DFT results

When a (1 0 1)-oriented surface of CaV3O8 in C2/m (terminated by O over O and 2 O) is calculated with r2SCAN+U, the outer atoms move out from slab middle (O) is -0.41 Å.
When a (10-10)-oriented surface of PbSe in P63mc (terminated by Se over 2 Pb) is calculated with r2SCAN+rVV10, the outer atoms move out from slab middle (Se) is -0.15 Å.
We ran DFT (r2SCAN) on a (1 1 0)-oriented surface of AuBe5-type HfNi5 (terminated by half a layer of Ni over HfNi3) and found that its outer atoms move out from slab middle (Ni) is -0.11 Å.
We ran DFT (r2SCAN) on a (1 1 0)-oriented surface of LaOs4B4 in P42/n (terminated by half a layer of La over B) and found that its outer atoms move out from slab middle (La) is -0.20 Å.
When a (0 1 0)-oriented surface of BeSiAsP in Cc (terminated by SiAs over BeP) is calculated with DFT (r2SCAN), the outer atoms move out from slab middle (Si) is -0.43 Å and the outer atoms move out from slab middle (As) is 0.12 Å.
When a (1 1 1)-oriented surface of A15 V3Ir in Pm-3n (terminated by half a layer of Ir over 3 V) is calculated with DFT (r2SCAN), the outer atoms move out from slab middle (Ir) is -0.23 Å.
We ran DFT (r2SCAN) on the (10-1) surface of MoAs2 in C2/m (ending in As over As and Mo) and found that its outer atoms move out from slab middle (As) is -0.13 Å.
We ran DFT (r2SCAN) on a (0 0 1)-oriented surface of YCoGe2 in Cmcm (terminated by YCoGe2 over YCoGe2) and found that its outer atoms move out from slab middle (Y) is -0.21 Å and its outer atoms move out from slab middle (Co) is 0.00 Å.
We ran DFT (r2SCAN) on the (100) surface of W5Si3 in I4/mcm (ending in W over Si) and found that its outer atoms move out from slab middle (W) is -0.37 Å.
We ran DFT (r2SCAN) on a (10-11)-oriented surface of Fe3Ni in R-3m (terminated by half a layer of FeNi over 2 Fe) and found that its outer atoms move out from slab middle (Fe) is -0.08 Å and its outer atoms move out from slab middle (Ni) is -0.26 Å.
We ran DFT (r2SCAN) on the (10-10) surface of PdAuIn2 in P-3m1 (ending in In over PdAu) and found that its outer atoms move out from slab middle (In) is -0.24 Å.
We ran r2SCAN+rVV10 on a (1 0 0)-oriented surface of simple cubic Sb (terminated by Sb over Sb) and found that its outer atoms move out from slab middle (Sb) is -0.06 Å.
We ran r2SCAN+U on a (1 0 0)-oriented surface of SrCaCrF7 in Pnma (terminated by F over CaF4) and found that its outer atoms move out from slab middle (F) is -0.10 Å.
When a (10-14)-oriented surface of rhombohedral LaNiO3 (terminated by O over LaNiO) is calculated with DFT (r2SCAN), the outer atoms move out from slab middle (O) is -0.22 Å.
We ran r2SCAN+rVV10 on the (0001) surface of Ge2As2Te5 in P-3m1 (ending in Te over As) and found that its outer atoms move out from slab middle (Te) is 0.00 Å.
We ran DFT (r2SCAN) on a (10-11)-oriented surface of CaAuSb in P63/mmc (terminated by half a layer of Ca over Au) and found that its outer atoms move out from slab middle (Ca) is -0.65 Å.